Computed values

crystal; case; functional; remark; log k (base 10, k in s⁻¹) for the surface reaction from the adsorbed state at 250 °C
amorphous Si3N4 with surface densities of 4.3 NH2 and 4.3 NH per nm²; reaction N-H* + Ru(EtCp)(dmpd) → N-Ru(dmpd)* + EtCpH (Ru(EtCp)(dmpd) = (2,4-dimethylpentadienyl)(ethylcyclopentadienyl)ruthenium), 1.16 nm² surface unit cell, gas-phase pressure of 10 Pa; transition-state theory on HSE06-D3(BJ)//r²SCAN+rVV10; "r2SCAN+rVV10 missed its lab check on sticking probabilities; crowded by its periodic images; its edge-sharing tetrahedra may be unusually reactive; one patch of a glass that a learned potential made; the slab has a lower form; with estimated vibrations"; -9.1
Ru(0001) (clean surface); "reaction [C6H17N2Si]* + HfCl4 → Cl* + [C6H17N2Si]HfCl3* at a full inhibitor layer of bis(dimethylamino)dimethylsilane (bound by SiMe2(NMe2)2 → SiC6H17N2* + ½ H2; 1.9 per nm²), 1.57 nm² surface unit cell, gas-phase pressure of 10 Pa"; transition-state theory on optB88-vdW//r²SCAN+rVV10; "not checked against measurements; from a constrained structure, not a true saddle; the constraint may raise the top; with estimated vibrations"; 2.0
amorphous SiO2 with 4.1 OH per 100 Å² of surface; "reaction [C6H4N3]* + HfCl4 → Cl* + [C6H4N3]HfCl3 at a full inhibitor layer of benzotriazole (bound by benzotriazole + OH* → C6H4N3* + H2O; 2.1 per nm²), less one molecule per cell,, 1.45 nm² surface unit cell, gas-phase pressure of 10 Pa"; transition-state theory on ωB97M-V//r²SCAN+rVV10; "not checked against measurements; an unconfirmed saddle; one patch of a glass that a learned potential made; the reference layer relaxed to a lower form; the slab has a lower form; with estimated vibrations"; -2.5
amorphous HfO2 with 6.7 OH per 100 Å² of surface; reaction HfCpCl3 → Hf(C5H5)Cl2* + Cl* (HfCpCl3 = trichloro(cyclopentadienyl)hafnium), 1.19 nm² surface unit cell, gas-phase pressure of 10 Pa; transition-state theory on ωB97M-V//r²SCAN+rVV10; "r2SCAN+rVV10 missed its lab check on sticking probabilities; one patch of a glass that a learned potential made"; 5.7
amorphous Al2O3 with 7.2 OH per 100 Å² of surface; reaction SiMe2(tBu)(NMe2) → SiMe2(tBu)* + NMe2* (SiMe2(tBu)(NMe2) = (tert-butyl)(dimethylamino)dimethylsilane), 1.11 nm² surface unit cell, gas-phase pressure of 10 Pa; transition-state theory on optB88-vdW//r²SCAN+rVV10; "r2SCAN+rVV10 missed its lab check on sticking probabilities; a lower path may exist; one patch of a glass that a learned potential made; other bonds change too; the slab has a lower form; with estimated vibrations"; -9.7
W(110) (clean surface); "reaction [Cl]* + Hf(NMe2)4 → NMe2* + [Cl]Hf(NMe2)3 (Hf(NMe2)4 = tetrakis(dimethylamido)hafnium) at a full inhibitor layer of chlorotrimethylsilane (bound by SiMe3Cl → SiC3H9* + Cl*; 2.0 per nm²), 1.48 nm² surface unit cell, gas-phase pressure of 10 Pa"; transition-state theory on optB88-vdW//r²SCAN+rVV10; "not checked against measurements; from a constrained structure, not a true saddle; with estimated vibrations"; -3.8